Simulation summary

Task: estimate the r2SCAN+rVV10 result for Ni5AlSe2 (I4/mmm, #139).
Answer: C11 166 GPa, C12 39.5 GPa, C13 30.9 GPa, C33 60.6 GPa, C44 23.1 GPa and C66 85.4 GPa

Q: What does r2SCAN give for La3NiInS7 (P63, #173)?
A: The calculated logarithmic volume derivative of the minimum direct bandgap is 0.94 eV, the d ln μ/d ln V of the magnetic moment μ is 0.08 and the bulk modulus is 55.7 GPa.

Task: estimate the r2SCAN with spin–orbit coupling result for Cs3NiCl7 (P4/mbm, #127).
Answer: spin splitting ΔEVB 0.00 meV, spin-splitting parameter α of the valence band 0.00 eV Å, conduction-electron spin splitting 0.00 meV and conduction band spin splitting parameter αc 0.00 eV Å

Q: What does r2SCAN give for EuC2 (C2/c)?
A: The ρ × λ (worst axis) is 349 ×10⁻¹⁶ Ω m².

Q: What does r2SCAN give for Li2Al2Si4O11(OH)2·H2O (P1)?
A: The calculated smallest valence-to-conduction band separation at the same k-point is 4.93 eV.

Task: estimate the r2SCAN+rVV10 result for C14H14ClNO4 (P-1, #2).
Answer: mean Bader basin volume V_Bader of C 8.6 Å³, mean Bader basin volume V_Bader of H 6.4 Å³, mean Bader basin volume V_Bader of O 14.6 Å³, mean Bader basin volume V_Bader of N 14.0 Å³ and mean Bader basin volume V_Bader of Cl 30.0 Å³

Q: What does r2SCAN give for CaRuO3 (Pnma)?
A: The μ0M is 0.41 T and the spin polarisation at the Fermi level is -100 %.

Task: estimate the r2SCAN result for Pd7Ge2Te (I4/mmm, #139).
Answer: mean Bader basin volume V_Bader of Pd 17.1 Å³, mean Bader basin volume V_Bader of Ge 12.7 Å³ and mean Bader basin volume V_Bader of Te 20.4 Å³

Q: What does r2SCAN+rVV10 shifted to the HSE06 gap give for SrAg2SnSe4 (I222)?
A: The refractive index n (λ → ∞) is 2.73, the optical dielectric constant is 7.45, the refractive index at a wavelength of 589 nm is 3.13, the birefringence in the long-wavelength limit is 0.280, the double refraction for 589 nm light is 0.462 and the threshold energy for direct absorption of 1 per micrometer is 1.76 eV.

Task: estimate the r2SCAN result for La2TiPdAs2O2 (P-4m2).
Answer: shear modulus 40.5 GPa, Young's modulus of elasticity 105 GPa, Poisson ratio (ν) 0.30, crystallographic density Dx 6.65 g/cm³, bulk modulus 85.1 GPa and universal anisotropy index A^U 0.48

Q: What does r2SCAN give for NaF2 (Immm, #71)?
A: The distance between nearest fluorine atoms is 1.95 Å and the shortest Na–F distance is 2.36 Å.

Q: What does r2SCAN give for Ca2Ag5Zn4 (Fmmm)?
A: The absorption cross section per unit volume of a small sphere in water from 400 to 700 nm is 28 μm²/μm³ and the absorption cross section per unit volume of a small sphere in water from 700 to 1350 nm is 3.2 μm²/μm³.

Task: estimate the r2SCAN result for La2Mg4NiCu (Amm2, #38).
Answer: atomic volume 23 Å3/atom

Q: What does r2SCAN give for Ru2FeSi (Fm-3m, #225)?
A: The plasma frequency is 4.60 eV, the root-mean-square Fermi velocity is 4.33 ×10⁵ m/s, the ρλ is 11.8 ×10⁻¹⁶ Ω m² and the spin polarization P of the electric current is 81 %.

Q: What does r2SCAN give for cubic Rb2KGaF6?
A: The main component Vzz of the EFG tensor at Rb is 0.00 ×10²¹ V/m², the main component Vzz of the EFG tensor at K is 0.00 ×10²¹ V/m², the main component Vzz of the EFG tensor at Ga is 0.00 ×10²¹ V/m², the main component Vzz of the EFG tensor at F is 7.43 ×10²¹ V/m² and the EFG asymmetry (F) is 0.00.

Q: What does r2SCAN+U+rVV10 give for Rb2CaNiBr6 (Fm-3m, #225)?
A: The electron density-of-states effective mass is 11 mₑ, the effective DOS Nc (T = 300 K) is 9.2e+20 per cm³, the energy difference from the first conduction band to the next with the same spin is 0.00 eV, the hole effective mass is 1.6 mₑ, the hole density-of-states effective mass is 6.2 mₑ and the effective density of states in the valence band at 300 K is 3.8e+20 per cm³.